Simulation summary

ωB97M(2) with measured sublimation enthalpies and rev-vdW-DF2's formation energy of the solid run on Mo(CO)6(g) + 2 SiCl4(g) + 4 H2(g) → MoSi2(s) + 6 CO(g) + 8 HCl(g) (remark: the same calculation in ωB97M-V missed its lab check) finished: reaction enthalpy at 298 K = 7.52 eV
r2SCAN run on MoP (molybdenum phosphide) (P-6m2, no. 187), free-standing (0001) slab, 3.02 nm thick,, thickness 19 atomic layers, two P-terminated surfaces, T = 300 K, I ∥ [1-100] (remark: not checked against measurements) finished: ballistic conductance per width = 20.4 G₀/nm, ballistic conductance per cross-sectional area = 0.524 ×10¹⁵ S/m², ratio to the bulk's ballistic conductance per area = 0.882, ratio to the bulk's conductivity (at the same constant relaxation time) = 0.666
HSE06 run on monoclinic As2Se3 (P21/c), interstitial Zn (remark: a lower state may be missing; this method missed its lab check) finished: transition level above valence band (+2/0) = 1.26 eV, transition level below conduction band (+2/0) = 0.80 eV
r2SCAN+rVV10 run on wurtzite AlN with In on 16.7% of the cation sites, (0001) film at +1% biaxial strain, one quasi-random Al40In8N48 cell, uniform polarization reversal through the layered hexagonal structure finished: volume per cation site (at the transition state) = 20.36 Å³, c/a ratio (at the transition state) = 1.430, calculated band gap (at the transition state) = 2.87 eV
DD-RSH-CAM run on ZrO2 (zirconia) (P42/nmc, no. 137), hydrogen on the oxygen site (remark: the carriers may be the host's own; a further charge may be stable; this method missed its lab check) finished: highest stable charge = 3 e, lowest stable charge = -1 e
r2SCAN run on bixbyite In2O3 (Ia-3), Sn on In's site next to a vacancy of In, charge -2, on the In site with 6 O at 2.18 Å and the In site with 6 O at 2.13 to 2.23 Å finished: Bader charge of O (one atom 1.5 Å from the defect's centre) = -1.25 e, Bader charge of O (one atom 1.6 Å from the defect's centre) = -1.27 e, Bader charge of O (mean over 3 atoms 2.8 Å from the defect's centre) = -1.28 e, Bader charge of In (mean over 2 atoms 2.9 Å from the defect's centre) = 1.93 e, Bader charge of O (one atom 3.1 Å from the defect's centre) = -1.25 e, Bader charge of O (one atom 3.2 Å from the defect's centre) = -1.30 e
ωB97M-V//ωB97X-D3(BJ) run on the gas-phase ligand exchange Ru(dmpd)2 + AlH3 → RuH(dmpd) + AlH2(dmpd), dmpd: 2,4-dimethylpentadienyl (remark: not checked against measurements; one step's saddle wasn't found in DFT) finished: transition-state enthalpy at 298 K (relative to the separated reactants, singlet path, step 1 of 2) = 21.9 kJ/mol
LDA run on wurtzite Zn0.67Mg0.33O with Sn on 2.08% of the cation sites and compensating vacancies on 2.08% of the cation sites, stress-free, one quasi-random Zn30Mg16SnO48 cell (remark: not checked against measurements; linear only in small strains; functionals disagree widely) finished: electromechanical coupling kt² = 45.5 %
r2SCAN molecular dynamics run on Si(100)-(2×1), with one H on each dimer atom, then modified (added HCl: 5.1 per nm²), recoil ejection of SiCl3 from the surface, kick along the outward normal to the group SiCl3 as a whole, which has 1 Si-Si bond to the surface and whose Si lies 1.07 Å below the highest atom, 1.18 nm² cell at 0 K (remark: this method missed its lab check on differences between elements' cohesive energies; the threshold for a recoil of one of its atoms alone could be quite different) finished: threshold recoil energy = 4.33 eV, ratio of the threshold recoil energy to the frozen-atom removal energy = 1.48
RPBE + transition-state theory with r2SCAN vibrations run on ScAl (Pm-3m), stoichiometric crystal (remark: the same calculation in r2SCAN missed its lab check on diffusion in compounds; a lower path may exist) finished: Arrhenius activation energy at 300 °C of the net-transport (not tracer) diffusivity of Sc = 1.95 eV, log10 of the net-transport (not tracer) diffusivity of Sc in cm²/s at 100 °C = -27.4, log10 of the net-transport (not tracer) diffusivity of Sc in cm²/s at 300 °C = -18.1, log10 of the net-transport (not tracer) diffusivity of Sc in cm²/s at 400 °C = -15.6
RPBE//r2SCAN+rVV10 run on F-covered monoclinic ZrO2(-111), 18.0 F atoms/nm², reaction Zr(HCOO)* + F* + HCOOH(g) → Zr(HCOO)2* + HF(g) at a top Zr atom (originally bonded to already come out onto the surface, 6.4 Å from its site, and has 6 F), 1.33 nm² supercell with the surface rebuilt (remark: not checked against measurements; includes a rearrangement of the surface; the surface has many rebuilt forms, and lower ones may exist; the surface is metastable, as it has a lower form) finished: reaction energy of the ligand's uptake = 0.23 eV
transition-state theory on r2SCAN+rVV10 run on OH-terminated amorphous SiO2 (4.1 OH nm⁻²), hexanethiol adsorbed, 1.45 nm² supercell (remark: not checked against measurements; one patch of a glass that a learned potential made; the slab has a lower form) finished: Arrhenius activation energy of molecular desorption (250 °C) = 0.93 eV, log10 of the prefactor of molecular desorption in s⁻¹ (250 °C) = 17.9, log10 of the rate constant of molecular desorption in s⁻¹ (150 °C) = 6.9, log10 of the rate constant of molecular desorption in s⁻¹ (250 °C) = 9.0, log10 of the rate constant of molecular desorption in s⁻¹ (350 °C) = 10.4, log10 of the rate constant of molecular desorption in s⁻¹ (450 °C) = 11.4
LAK on r2SCAN geometries run on amorphous InGaZnO4 of low density (5.53 g/cm³), In atom (neighbours O at 2.05, 2.08, 2.11, 2.20 and 2.25 Å; nearest metal Zn at 3.01 Å; 4.55 Å from the defect) at an O vacancy (charge +1; the missing O was bonded to 3 In and 1 Ga; nearest metals In at 1.8 Å, Ga at 2.0 Å, In at 2.5 Å, In at 2.6 Å and Zn at 3.2 Å) (remark: not checked against measurements; a learned potential made the glass; the isotropic part lacks core polarization; this form is never the stable one in HSE06) finished: isotropic ¹¹⁵In hyperfine coupling = 40.8 MHz, principal ¹¹⁵In hyperfine value (smallest in size) = 39.5 MHz, principal ¹¹⁵In hyperfine value (middle in size) = 40.2 MHz, principal ¹¹⁵In hyperfine value (largest in size) = 42.6 MHz
HSE06 ΔSCF on r2SCAN+rVV10 geometries run on MgO(100) (clean surface), surface Mg atom (bonded to 5 O; 2.2 Å below the adsorbate-free surface's top heavy atom) beside intact adsorbed TiCl4, surface coverage 0.71 nm⁻² (remark: its lab check passed, but had no case like this; a bond of the surface opens) finished: core-level Mg 2p3/2 binding-energy shift (relative to the substrate's own line) = 0.49 eV
DD-PBE0 run on N_O in amorphous In-Ga oxide (In:Ga = 1:2), on a fourfold-coordinated O site with Ga (1.89, 2.10 Å) and In (2.21, 2.24 Å) neighbors in the defect-free host (remark: a learned potential made the glass; not checked against measurements, and a related check on crystals missed; a single hole may be bound too weakly; one site in one model) finished: effective correlation energy U = -0.46 eV
RPBE//r2SCAN+rVV10 run on ScF3(100), fivefold site, reaction Sc* + 3 F* + 2 CH3OH(g) → Sc vacancy + ScF(OCH3)2(g) + 2 HF(g) at a top Sc atom (originally bonded to 5 F), 1.62 nm² surface cell (remark: r2SCAN+rVV10 missed its lab check on which materials etch; the vacancy's form may be peculiar to r2SCAN+rVV10) finished: overall reaction energy per atom removed = 5.73 eV